Crystal	Space group	Method	Remark	Result
CuHfGe	I4/mmm	r²SCAN with spin–orbit coupling	The undoped crystal's own electrons and holes change the coefficient by 10 μV/K or more up to 10²¹ per cm³ at 300 K, up to 10²¹ at 600 K and up to 10²¹ at 900 K, and the second set's often at heavier doping and lower temperature too. Those values hang on the overlap, and on giving electrons and holes the same relaxation time. HSE06 gives these bands no gap	Seebeck coefficient α at 300 K without doping 0 uV/K; Seebeck coefficient α at 600 K without doping 0 uV/K; Seebeck coefficient α at 900 K without doping 1 uV/K
AgHg2BSe4	I-4	HSE06 with spin–orbit coupling	-	Seebeck coefficient α at 300 K without doping -718 uV/K; Seebeck coefficient α at 600 K without doping -406 uV/K; Seebeck coefficient α at 900 K without doping -269 uV/K
Cu₂ThSi₂	I4/mmm	r²SCAN with spin–orbit coupling	The undoped crystal's own electrons and holes change the coefficient by 10 μV/K or more up to 10²¹ per cm³ at 300 K, up to 10²¹ at 600 K and up to 10²¹ at 900 K, and the second set's often at heavier doping and lower temperature too. Those values, of which some even have their sign reversed, hang on the overlap, and on giving electrons and holes the same relaxation time. r2SCAN can close a real gap	Seebeck coefficient α at 300 K without doping 3 uV/K; Seebeck coefficient α at 600 K without doping 2 uV/K; Seebeck coefficient α at 900 K without doping -3 uV/K
InCu₄Y	F4̄3m	HSE06 with spin–orbit coupling	-	Seebeck coefficient α at 300 K without doping 7 uV/K; Seebeck coefficient α at 600 K without doping 12 uV/K; Seebeck coefficient α at 900 K without doping 18 uV/K
Cu₂CaGe₂	I4/mmm	r²SCAN with spin–orbit coupling	The undoped crystal's own electrons and holes change the coefficient by 10 μV/K or more up to 10²¹ per cm³ at 300 K, up to 10²¹ at 600 K and up to 10²¹ at 900 K, and the second set's often at heavier doping and lower temperature too. Those values hang on the overlap, and on giving electrons and holes the same relaxation time. r2SCAN can close a real gap	Seebeck coefficient along a at zero doping and T = 300 K 0 uV/K; Seebeck coefficient along a at zero doping and T = 600 K 0 uV/K; Seebeck coefficient along a at zero doping and T = 900 K 0 uV/K; Sc (undoped, 300 K) 4 uV/K; Sc (undoped, 600 K) 8 uV/K; Sc (undoped, 900 K) 11 uV/K
Sb₈Se₃S₉	P1̄	r²SCAN with spin–orbit coupling	The undoped crystal's own electrons and holes change the coefficient by 10 μV/K or more up to 10¹⁸ per cm³ at 900 K, and the second set's often at heavier doping and lower temperature too. Those values hang on the gap, and on giving electrons and holes the same relaxation time. r2SCAN usually makes a gap too narrow. In the DFT code and without spin-orbit coupling, HSE06 gives these bands a gap of 1.68 eV	S (undoped, highest-σ direction, 600 K) -891 uV/K; S (undoped, highest-σ direction, 900 K) -627 uV/K; intrinsic thermopower along the second most conductive direction at 600 K 21 uV/K; intrinsic thermopower along the second most conductive direction at 900 K -74 uV/K; Seebeck coefficient S of the undoped material at 600 K along the principal axis of lowest conductivity 26 uV/K; Seebeck coefficient S of the undoped material at 900 K along the principal axis of lowest conductivity -34 uV/K
ZnGeAsP	R3m	r²SCAN with spin–orbit coupling	The undoped crystal's own electrons and holes change the coefficient by 10 μV/K or more up to 10²⁰ per cm³ at 300 K, up to 10²⁰ at 600 K and up to 10²⁰ at 900 K, and the second set's often at heavier doping and lower temperature too. Those values, of which some even have their sign reversed, hang on the overlap, and on giving electrons and holes the same relaxation time. r2SCAN can close a real gap. HSE06 gives these bands a gap of 0.04 eV	Seebeck coefficient along a at zero doping and T = 300 K -58 uV/K; Seebeck coefficient along a at zero doping and T = 600 K -59 uV/K; Seebeck coefficient along a at zero doping and T = 900 K -59 uV/K; Sc (undoped, 300 K) -131 uV/K; Sc (undoped, 600 K) -123 uV/K; Sc (undoped, 900 K) -121 uV/K
BaAgBiSe3	P21/m	HSE06 with spin–orbit coupling	-	S (undoped, highest-σ direction, 600 K) -471 uV/K; S (undoped, highest-σ direction, 900 K) -348 uV/K; intrinsic thermopower along the second most conductive direction at 600 K -805 uV/K; intrinsic thermopower along the second most conductive direction at 900 K -559 uV/K; Seebeck coefficient S of the undoped material at 600 K along the principal axis of lowest conductivity -543 uV/K; Seebeck coefficient S of the undoped material at 900 K along the principal axis of lowest conductivity -22 uV/K
Ag2ZnSnTe3S	Cm	r²SCAN with spin–orbit coupling	The undoped crystal's own electrons and holes change the coefficient by 10 μV/K or more up to 10¹⁹ per cm³ at 300 K, up to 10²⁰ at 600 K and up to 10²⁰ at 900 K, and the second set's often at heavier doping and lower temperature too. Those values, of which some even have their sign reversed, hang on the gap, and on giving electrons and holes the same relaxation time. r2SCAN usually makes a gap too narrow. HSE06 gives these bands a gap of 0.39 eV	S (undoped, highest-σ direction, 300 K) 25 uV/K; S (undoped, highest-σ direction, 600 K) 60 uV/K; S (undoped, highest-σ direction, 900 K) 72 uV/K; intrinsic thermopower along the second most conductive direction at 300 K -147 uV/K; intrinsic thermopower along the second most conductive direction at 600 K -193 uV/K; intrinsic thermopower along the second most conductive direction at 900 K -201 uV/K
HgCdTe2	P-4m2	HSE06 with spin–orbit coupling	-	Seebeck coefficient α at 300 K without doping -589 uV/K; Seebeck coefficient α at 600 K without doping -286 uV/K; Seebeck coefficient α at 900 K without doping -187 uV/K
Ir₄YB₄	P4₂/n	HSE06 with spin–orbit coupling	-	Seebeck coefficient along a at zero doping and T = 300 K 5 uV/K; Seebeck coefficient along a at zero doping and T = 600 K -4 uV/K; Seebeck coefficient along a at zero doping and T = 900 K -14 uV/K; Sc (undoped, 300 K) 12 uV/K; Sc (undoped, 600 K) 17 uV/K; Sc (undoped, 900 K) 25 uV/K
AlInCu₂Se₄	I4̄2m	r²SCAN with spin–orbit coupling	The undoped crystal's own electrons and holes change the coefficient by 10 μV/K or more up to 10¹⁹ per cm³ at 600 K and up to 10¹⁹ at 900 K, and the second set's often at heavier doping and lower temperature too. Those values, of which some even have their sign reversed, hang on the gap, and on giving electrons and holes the same relaxation time. r2SCAN usually makes a gap too narrow. HSE06 gives these bands a gap of 1.14 eV	Seebeck coefficient along a at zero doping and T = 300 K -506 uV/K; Seebeck coefficient along a at zero doping and T = 600 K -242 uV/K; Seebeck coefficient along a at zero doping and T = 900 K -158 uV/K; Sc (undoped, 300 K) -546 uV/K; Sc (undoped, 600 K) -257 uV/K; Sc (undoped, 900 K) -167 uV/K
PdCuRbSe₅	P2₁/m	r²SCAN with spin–orbit coupling	The undoped crystal's own electrons and holes change the coefficient by 10 μV/K or more up to 10¹⁸ per cm³ at 900 K, and the second set's often at heavier doping and lower temperature too. Those values hang on the gap, and on giving electrons and holes the same relaxation time. r2SCAN usually makes a gap too narrow. HSE06 gives these bands a gap of 1.75 eV	Seebeck coefficient α at 600 K without doping -48 uV/K; Seebeck coefficient α at 900 K without doping -94 uV/K
NbOI₃	C2	HSE06 with spin–orbit coupling	-	S (undoped, highest-σ direction, 900 K) 808 uV/K; intrinsic thermopower along the second most conductive direction at 900 K -70 uV/K; Seebeck coefficient S of the undoped material at 900 K along the principal axis of lowest conductivity 471 uV/K
TaLaON₂	Fmmm	HSE06 with spin–orbit coupling	-	Seebeck coefficient along a at zero doping and T = 900 K -774 uV/K; Seebeck coefficient Sb of the undoped material at 900 K -493 uV/K; Sc (undoped, 900 K) -577 uV/K
HfAg₂TeO₆	R3	r²SCAN with spin–orbit coupling	The undoped crystal's own electrons and holes change the coefficient by 10 μV/K or more up to 10¹⁹ per cm³ at 900 K, and the second set's often at heavier doping and lower temperature too. Those values, of which some even have their sign reversed, hang on the gap, and on giving electrons and holes the same relaxation time. r2SCAN usually makes a gap too narrow. HSE06 gives these bands a gap of 2.31 eV	Seebeck coefficient α at 900 K without doping -553 uV/K
PtS2	R-3m	HSE06 with spin–orbit coupling	-	Seebeck coefficient along a at zero doping and T = 900 K -495 uV/K; Sc (undoped, 900 K) -602 uV/K
ZnIr2Se4	Fd-3m	HSE06 with spin–orbit coupling	-	Seebeck coefficient α at 900 K without doping -663 uV/K
MgY₂Te₄	C2/m	r²SCAN with spin–orbit coupling	The undoped crystal's own electrons and holes change the coefficient by 10 μV/K or more up to 10¹⁸ per cm³ at 900 K, and the second set's often at heavier doping and lower temperature too. Those values hang on the gap, and on giving electrons and holes the same relaxation time. r2SCAN usually makes a gap too narrow. HSE06 gives these bands a gap of 1.25 eV	Seebeck coefficient α at 600 K without doping -38 uV/K; Seebeck coefficient α at 900 K without doping -30 uV/K
BaPd2P2	P4/mmm	r²SCAN with spin–orbit coupling	The undoped crystal's own electrons and holes change the coefficient by 10 μV/K or more up to 10²¹ per cm³ at 300 K, up to 10²¹ at 600 K and up to 10²¹ at 900 K, and the second set's often at heavier doping and lower temperature too. Those values, of which some even have their sign reversed, hang on the overlap, and on giving electrons and holes the same relaxation time. r2SCAN can close a real gap	Seebeck coefficient α at 300 K without doping -1 uV/K; Seebeck coefficient α at 600 K without doping -4 uV/K; Seebeck coefficient α at 900 K without doping -7 uV/K
As5Te7I	Cm	r²SCAN with spin–orbit coupling	The undoped crystal's own electrons and holes change the coefficient by 10 μV/K or more up to 10¹⁹ per cm³ at 600 K and up to 10²⁰ at 900 K, and the second set's often at heavier doping and lower temperature too. Those values, of which some even have their sign reversed, hang on the gap, and on giving electrons and holes the same relaxation time. r2SCAN usually makes a gap too narrow. HSE06 gives these bands a gap of 0.57 eV	Seebeck coefficient α at 300 K without doping -335 uV/K; Seebeck coefficient α at 600 K without doping -213 uV/K; Seebeck coefficient α at 900 K without doping -161 uV/K
PbZnCa	P6₃mc	HSE06 with spin–orbit coupling	-	Seebeck coefficient along a at zero doping and T = 300 K -28 uV/K; Seebeck coefficient along a at zero doping and T = 600 K -52 uV/K; Seebeck coefficient along a at zero doping and T = 900 K -69 uV/K; Sc (undoped, 300 K) 2 uV/K; Sc (undoped, 600 K) 3 uV/K; Sc (undoped, 900 K) 4 uV/K
Na2CdSn	P63/mmc	r²SCAN with spin–orbit coupling	The undoped crystal's own electrons and holes change the coefficient by 10 μV/K or more up to 10²⁰ per cm³ at 300 K, up to 10²⁰ at 600 K and up to 10²⁰ at 900 K, and the second set's often at heavier doping and lower temperature too. Those values, of which some even have their sign reversed, hang on the overlap, and on giving electrons and holes the same relaxation time. r2SCAN can close a real gap. HSE06 gives these bands no gap	Seebeck coefficient α at 300 K without doping -4 uV/K; Seebeck coefficient α at 600 K without doping 2 uV/K; Seebeck coefficient α at 900 K without doping 4 uV/K
Re₄Si₇	Cm	r²SCAN with spin–orbit coupling	The undoped crystal's own electrons and holes change the coefficient by 10 μV/K or more up to 10¹⁹ per cm³ at 300 K, up to 10²⁰ at 600 K and up to 10²⁰ at 900 K, and the second set's often at heavier doping and lower temperature too. Those values, of which some even have their sign reversed, hang on the overlap, and on giving electrons and holes the same relaxation time. HSE06 gives these bands a gap of 0.25 eV	Seebeck coefficient S of the undoped material at 300 K along the principal axis of lowest conductivity -190 uV/K; Seebeck coefficient S of the undoped material at 600 K along the principal axis of lowest conductivity -223 uV/K; Seebeck coefficient S of the undoped material at 900 K along the principal axis of lowest conductivity -239 uV/K
ZnCaSrP₂	Cmc2₁	HSE06 with spin–orbit coupling	-	Seebeck coefficient along a at zero doping and T = 600 K 323 uV/K; Seebeck coefficient along a at zero doping and T = 900 K 207 uV/K; Seebeck coefficient Sb of the undoped material at 600 K 632 uV/K; Seebeck coefficient Sb of the undoped material at 900 K 423 uV/K; Sc (undoped, 600 K) -607 uV/K; Sc (undoped, 900 K) -450 uV/K
Sn₂HgMgP₄	I4̄	r²SCAN with spin–orbit coupling	The undoped crystal's own electrons and holes change the coefficient by 10 μV/K or more up to 10¹⁸ per cm³ at 900 K, and the second set's often at heavier doping and lower temperature too. Those values hang on the gap, and on giving electrons and holes the same relaxation time. r2SCAN usually makes a gap too narrow. HSE06 gives these bands a gap of 1.33 eV	Seebeck coefficient along a at zero doping and T = 600 K -559 uV/K; Seebeck coefficient along a at zero doping and T = 900 K -350 uV/K; Sc (undoped, 600 K) -494 uV/K; Sc (undoped, 900 K) -293 uV/K
SnHgAg₂Te₃S	Cm	HSE06 with spin–orbit coupling	-	Seebeck coefficient S of the undoped material at 300 K along the principal axis of lowest conductivity -553 uV/K; Seebeck coefficient S of the undoped material at 600 K along the principal axis of lowest conductivity -281 uV/K; Seebeck coefficient S of the undoped material at 900 K along the principal axis of lowest conductivity -225 uV/K
IrAsSe	Pca2₁	r²SCAN with spin–orbit coupling	-	Seebeck coefficient α at 900 K without doping -181 uV/K
Ba2HfZrS6	Fm-3m	r²SCAN with spin–orbit coupling	The undoped crystal's own electrons and holes change the coefficient by 10 μV/K or more up to 10¹⁹ per cm³ at 900 K, and the second set's often at heavier doping and lower temperature too. Those values, of which some even have their sign reversed, hang on the gap, and on giving electrons and holes the same relaxation time. r2SCAN usually makes a gap too narrow. HSE06 gives these bands a gap of 1.25 eV	Seebeck coefficient α at 600 K without doping -383 uV/K; Seebeck coefficient α at 900 K without doping -270 uV/K
ZrHfMg₂N₄	P2/m	r²SCAN with spin–orbit coupling	-	Seebeck coefficient α at 900 K without doping -405 uV/K
ScBiAg₂Se₄	P2/m	HSE06 with spin–orbit coupling	-	S (undoped, highest-σ direction, 600 K) 374 uV/K; S (undoped, highest-σ direction, 900 K) 249 uV/K; intrinsic thermopower along the second most conductive direction at 600 K -447 uV/K; intrinsic thermopower along the second most conductive direction at 900 K -216 uV/K; Seebeck coefficient S of the undoped material at 600 K along the principal axis of lowest conductivity -127 uV/K; Seebeck coefficient S of the undoped material at 900 K along the principal axis of lowest conductivity -13 uV/K
Cs2Pd3Se4	Fmmm	r²SCAN with spin–orbit coupling	The undoped crystal's own electrons and holes change the coefficient by 10 μV/K or more up to 10¹⁸ per cm³ at 900 K, and the second set's often at heavier doping and lower temperature too. Those values hang on the gap, and on giving electrons and holes the same relaxation time. r2SCAN usually makes a gap too narrow. HSE06 gives these bands a gap of 1.80 eV	Seebeck coefficient α at 600 K without doping -404 uV/K; Seebeck coefficient α at 900 K without doping -339 uV/K